Simulation summary

DFT (PBEsol) run on Tl2HSBr (space group P2_1/m), (100)-oriented surface, 18.0 Å thick finished: E_vac − E_VBM = 4.8 eV